r2SCAN meta-GGA gives IrNb₃(PO₄)₆ in No. 146 a centre wavenumber of the strongest Raman band of 1235 cm⁻¹, a percentage share of the strongest Raman line in the spectrum's area of 50, a scattering efficiency of the strongest Raman line of 7500 ×10⁻⁹ per cm per sr, a spectrally integrated Raman efficiency (all bands) of 15000 ×10⁻⁹ per cm per sr and an average high-frequency dielectric constant ε∞ of 3.86. r2SCAN + SOC gives electrons in the conduction band of Sr₆Te₃SeS₂ in No. 12 a largest ratio of power factor to scattering time at 300 K of 10 ×10¹⁰ W/(m K² s), a largest ratio of power factor to scattering time at 600 K of 27 ×10¹⁰ W/(m K² s) and a largest ratio of power factor to scattering time at 900 K of 46 ×10¹⁰ W/(m K² s).